First-principles data

BiSbAs<sub>2</sub>Se<sub>2</sub> (No. 12) was studied in LDA (remark: doubtful: it includes the strain energy of another functional's geometry), where its energy relative to the composition-weighted average of BiAsSe and SbAsSe in their C2/m forms equals 3.662 meV per atom.